Computed values

formula & space group & case & method & remark & result & lab value \\
\hline
ZrTi2N3 & Immm & (010) surface, 4.4 Å film & PBE & - & work function Φ 2.61 eV & - \\
trigonal GaInP2 & P3m1 & neutral indium vacancy, calculated in a cell of 36 atoms & PBEsol & doubtful & net spin magnetization integrated over the cell 0.246 Bohr magnetons; largest single-site spin moment (m_max) 0.046 Bohr magnetons & - \\
monoclinic Cu6Ni & C2/m & (1 0 0) face, film 8.3 angstroms in thickness & r2SCAN & - & work function Φ 4.58 eV & - \\
Si7Ge & P-43m & neutral Ge vacancy, 32-atom cell, Si-rich & PET-MAD-S 1.6 (machine-learned potential) & - & formation energy 4.14 eV & - \\
Si5C & Imm2 & (100) surface, 5.3 Å film & PBE & doubtful: it includes the strain energy of another functional's geometry & E_surf 1.39 J/m^2 & - \\
monoclinic SnSi4C5 & Cm & - & PBE0 & - & calculated widest band gap in the vicinity of the Fermi level 2.558 eV; calculated HOMO-LUMO energy gap ΔEHL 2.558 eV & - \\
hexagonal indium metal & P63/mmc & (10-10) face, film 8.6 angstroms in thickness & r2SCAN & doubtful: it includes the strain energy of another functional's geometry & E_surf 0.31 J/m^2 & In (I4/mmm): mean surface energy 0.63 J/m² (generally measured just below the melting point) \\
orthorhombic PtZrSi2 & Pmn21 & - & PBEsol & - & cell volume per atom 15.4 Å³ per atom & - \\
monoclinic AlGaIn4N6 & Cm & - & PBEsol & - & bulk modulus B0 154 GPa & - \\
tetragonal CuTi2 & I4/mmm & (0 0 1) face, film 5.3 angstroms in thickness & PBEsol & - & E_surf 2.76 J/m^2 & - \\
SbNbSe4 & P2/m & - & PBE+D3(BJ) & - & wavenumber of the lowest-lying optical phonon at the Brillouin zone centre (negative if imaginary) -37.57 cm⁻¹ & - \\
gadolinium sesquioxide & - & (0001) thin film, film thickness ~12 Å & PBEsol & - & largest single-site spin moment (m_max) 6.777 Bohr magnetons & - \\
In2ScGaZn2O8 & Pm & - & r2SCAN & doubtful: it includes the strain energy of another functional's geometry & enthalpy of mixing ΔH_mix from the R3m end members InGaZnO4 and InScZnO4 0.757 meV atom⁻¹ & - \\
monoclinic Mo2WS6 & Cm & atomically thin sheet, 1 monolayer & PET-OMat-S+D3(BJ) (machine-learned potential) & - & cleavage energy 0.49 J/m^2 & - \\
In3AlO6 & R3 & - & vdW-DF-cx & - & electron effective mass m* 0.20 m_0 & - \\
KSbO3 & R-3 & (11-20) surface, 8.1 Å film & PBE & - & calculated band gap 2.26 eV & - \\